DFT results

compound	space group	theory	remark	result
In₁₅SnBi₄	P4/mmm	r2SCAN+rVV10	-	N(EF) with SOC 0.43 per eV per atom
C₆H₁₃Cl₂NO	P-1	r2SCAN+rVV10	-	electron effective mass for density of states calculations 3.9 m_0; effective density of states at the conduction band edge at 300 K 1.9e+20 cm^-3; gap to the next-higher conduction band 0.17 eV; effective mass of a hole (m*h) 2.9 m_0; hole density-of-states effective mass 6.3 m_0; valence band effective density of states Nv at 300 K 4e+20 cm^-3
BaYPd₂In₄	Amm2	r2SCAN	-	Ba 5p electron count per atom (filled states) 5.9; occupied Ba 5p band center relative to the Fermi level -13.64 eV; Y 4d electron count per atom (filled states) 1.9; occupied Y 4d band center relative to the Fermi level -2.36 eV; Pd 4d electron count per atom (filled states) 9.4; occupied Pd 4d band center relative to the Fermi level -3.30 eV
Mg₅Au₃	I4/mcm	r2SCAN	metallic, and in good metals electrons carry most of the heat	Pugh's ratio B/G 2.35; longitudinal elastic wave velocity (vl) 3.89 km s⁻¹; transverse wave speed cT 2.02 km s⁻¹; Debye-averaged speed of sound 2.27 km s⁻¹; Debye temperature 254 K; κ_min 0.63 W/(m·K)
SrZr₂F₁₁	Ibam	r2SCAN	-	E_form -3.73 eV atom⁻¹
Mg₁₃Ir	C2/m	r2SCAN	-	E_form -0.11 eV atom⁻¹
Ba4GaBi8	Pmm2	r2SCAN+rVV10	-	occupied Bi 6s band center relative to the Fermi level -10.68 eV; Bi 6p electron count per atom (filled states) 3.7; occupied Bi 6p band center relative to the Fermi level -2.21 eV
ordered Na₁.₅Li₀.₅TcO₃	C2/m	HSE06	-	theoretical minimum direct energy gap 3.60 eV
Mo₂O₃(PO₄)₂	P2₁/m	r2SCAN+SOC	-	r²SCAN bandgap including SOC 2.07 eV
YScIr₄	F-43m	r2SCAN	-	unscreened free-electron (Drude) plasma energy 2.73 eV; lowest-energy plasmon 14.88 eV; plasmonic FOM (−Re ε/Im ε) at 633 nm 0.12; αs (opaque sample) 32 %; visible light transmittance of a 10 nm film 9 %; average interband dielectric loss factor ε″ over the 800–2500 nm band 62
lithium yttrium molybdate (LiYMo₂O₈)	P-1	r2SCAN	-	stiffness coefficient c24 -3.1 GPa; stiffness coefficient c25 6.8 GPa; stiffness coefficient c26 0.7 GPa; stiffness coefficient c34 -9.2 GPa; stiffness coefficient c35 9.2 GPa; stiffness coefficient c36 -4.0 GPa
Pd₄SnTe	Cmcm	r2SCAN	-	lightness in the CIE L*a*b* color space 78; colour parameter a* 4; CIELAB b* 5; chroma C* 6
C₁₄H₁₇ClN₂OS₂	P-1	r2SCAN+rVV10	-	Bader partial charge averaged over C sites 0.20 e; Bader partial charge averaged over H sites 0.07 e; Bader partial charge averaged over O sites -1.24 e; Bader partial charge averaged over N sites -1.30 e; Bader partial charge averaged over S sites 0.05 e; Bader partial charge averaged over Cl sites -0.27 e
Ta₂Nb₃Al	Cmmm	r2SCAN	-	real relative permittivity (n² − k²) at 633 nm -7.1; imaginary part of the dielectric function at 633 nm 27
HfTiAuN	Cmcm	r2SCAN	-	distance between the nearest titanium and nitrogen atoms 2.09 Å; distance between the nearest hafnium and nitrogen atoms 2.19 Å; shortest Au–Au bond length 2.74 Å
Sr₂Pd₅Ge₃	Ibam	r2SCAN	-	theoretical band gap Eg 0.00 eV